DFT results

formula	space group	system	functional	result
monoclinic In₃Ga₂Sb₂As₃	Cm	neutral interstitial H atom, 30-atom cell, from the pure elements	PET-OMat-S (machine-learned potential)	formation energy 0.64 eV
monoclinic AlGaAs₂	Cm	(010) face, 6.0 Å film	HSE06@PBE	ionization potential 5.77 eV